Simulation summary

Ti₄SnC₂Se (P-6m2), on the lattice of Zr4SnC2Se by PBEsol (remark: doubtful) -> c-axis resistivity due to electron-phonon scattering at 300 K 184.4 μΩ-cm
ZrCdCu (P-6m2) by PBEsol (remark: doubtful) -> c-axis resistivity due to electron-phonon scattering at 300 K 18.42 μΩ-cm
magnesium iridium zinc silicide Mg₃Ir₂ZnSi₂ (P3m1) by r2SCAN (remark: doubtful) -> c-axis resistivity due to electron-phonon scattering at 300 K 323.5 μΩ-cm
barium palladium phosphide BaPdP (P6₃/mmc) by r2SCAN (remark: doubtful) -> c-axis resistivity due to electron-phonon scattering at 300 K 526.8 μΩ-cm
Zr4ZnSnC2 (P-6m2) by PBEsol (remark: doubtful) -> c-axis resistivity due to electron-phonon scattering at 300 K 567.5 μΩ-cm, total EPC strength λ 0.963
intermetallic ZrTa₂Al₄ (I4/mmm) by PBEsol (remark: doubtful: two programs disagree under PBEsol) -> c-axis resistivity due to electron-phonon scattering at 300 K 29.65 μΩ-cm
intermetallic Hf₃Ru₂Cu (P4/mmm) by r2SCAN -> c-axis resistivity due to electron-phonon scattering at 300 K 36.30 μΩ-cm, electronic mean free path at T = 300 K 8.632 nm
strontium palladium copper arsenide Sr₂PdCuAs₂ (P-6m2) by r2SCAN -> c-axis resistivity due to electron-phonon scattering at 300 K 16550 μΩ-cm
Mg4IrPtSi2 (P-6m2) by r2SCAN (remark: doubtful) -> c-axis resistivity due to electron-phonon scattering at 300 K 347.7 μΩ-cm
Sc₄N₂SbTe (P-6m2) by r2SCAN (remark: doubtful) -> c-axis resistivity due to electron-phonon scattering at 300 K 355.2 μΩ-cm
Zr₄SnC₂Se (P-6m2) by PBEsol (remark: doubtful) -> c-axis resistivity due to electron-phonon scattering at 300 K 53.69 μΩ-cm
intermetallic NbCu₂ (P6/mmm) by r2SCAN -> c-axis resistivity due to electron-phonon scattering at 300 K 4.350 μΩ-cm, total EPC strength λ 0.191, electronic mean free path at T = 300 K 13.83 nm
intermetallic YScCdAg (P4mm) by r2SCAN -> c-axis resistivity due to electron-phonon scattering at 300 K 77.99 μΩ-cm
magnesium iridium palladium germanide Mg₄IrPdGe₂ (P-6m2) by r2SCAN (remark: doubtful) -> c-axis resistivity due to electron-phonon scattering at 300 K 395.0 μΩ-cm